{"compound": "Ge dangling bond back-bonded to three Ge atoms near the GeO2/Ge(001) interface", "system": "1.5 Å into the Ge from interface 2, total charge 0, reaction: Ge• + HF → Ge-F + H", "method": "HISS", "remark": "one path at one site in one model; the released atom ends up bonded, not free; more than one step, with one saddle converged; not checked against measurements", "transition-state energy relative to the isolated neutral dangling bond and gas-phase HF [eV]": 1.29}
{"compound": "SiO2 on Si(110)", "system": "Si dangling bond (backed by three Si, a centre of the Pb family) near the interface, 0.7 Å into the Si from interface 2, total charge 0, reaction: Si• + HF → Si-F + H", "method": "HISS", "remark": "one path at one site in one model; the released atom ends up bonded, not free; an end point may not be fully relaxed; more than one step, with one saddle converged; not checked against measurements", "transition-state energy relative to the isolated neutral dangling bond and gas-phase HF [eV]": 1.32}
{"compound": "Si2N2O/Si(001) interface", "system": "Si dangling bond (backed by three Si, a centre of the Pb family) near the interface, 0.8 Å into the Si from interface 1, total charge 0, reaction: Si• + HF → Si-F + H", "method": "r²SCAN", "remark": "one path at one site in one model; the released atom ends up bonded, not free; an end point may not be fully relaxed; not checked against measurements", "transition-state energy relative to the isolated neutral dangling bond and gas-phase HF [eV]": 1.04, "relative energy of the final state (zero: separated neutral dangling bond and HF gas molecule) [eV]": -0.80, "reaction energy from isolated reactants to isolated products [eV]": 0.49}
{"compound": "N3≡Ga• dangling bond near the SiO2/Al0.25Ga0.75N polar-face interfaces", "system": "0.6 Å into the Al0.25Ga0.75N from interface 1, the metal face, (0001), of Al0.25Ga0.75N against SiO2, total charge 0, reaction: Ga• + HF → Ga-F + H", "method": "HSE", "remark": "one path at one site in one model; the released atom ends up bonded, not free; an end point may not be fully relaxed; more than one step, with one saddle converged; not checked against measurements", "transition-state energy relative to the isolated neutral dangling bond and gas-phase HF [eV]": -0.43}